Task: estimate the scalar-relativistic r2SCAN result for an isolated neutral Ni–As atom pair (lowest electronic state found, head-on collision, by centre-of-mass energy) (remark: not checked against measurements).
Answer: r$_{min}$(E = 1000 eV) 0.562 angstrom and r$_{min}$(E = 3000 eV) 0.3924 angstrom

Q: What does PBE0-D3(BJ)/SMD//B3LYP-D4 give for the splitting of the Si–N linkage of Si(OSiH$_{3}$)(NH$_{2}$)$_{2}$-NHSiH$_{3}$ (a molecular model of silicon oxynitride) by the OH⁻ anion in aqueous media (3 further explicit waters, etchant at 1 mol/L, associative path) (remark: this method missed its lab check; in ωB97M-V/SMD it lies below a neighboring minimum, so is no barrier from that side)?
A: The G$_{rel}$ of the 3rd TS (Si-N bond-breaking step, T = 25 °C, zero at isolated reactants) is 51.4 kJ mol⁻¹.

Task: estimate the harmonic transition-state theory on r2SCAN+rVV10//rev-vdW-DF2 result for the elementary step RuH(PF$_{3}$)* + * → Ru(PF$_{3}$)* + H* on Ru(0001) (remark: the same calculation in rev-vdW-DF2 missed its lab check on barriers; a bond is so stretched that an adsorbate may be little more than its pieces; a ligand is bound by another atom than usual).
Answer: log10 k$_{fwd}$ (s⁻¹) at 200 °C 11.3, log10 k$_{fwd}$ (s⁻¹) at 300 °C 11.6, log10 k$_{fwd}$ (s⁻¹) at 400 °C 11.8 and base-10 logarithm of the per-site reverse rate constant in s⁻¹ at 300 °C and unit coverages 10.1

Q: What does HSE06 on r2SCAN geometries give for S substituting for C at the (111) coherent twin boundary in silicon carbide [F-43m, cubic] (a rotation twin, charge 0) (remark: not checked against measurements; the reference site may not be converged; the charge may not stay on the guest)?
A: The ΔE$_{seg}$ (site adjacent to the fault plane, nearest position, negative = segregation favored) is 0.458 eV and the minimum segregation energy among sites near the fault, negative if attractive is 0.174 eV.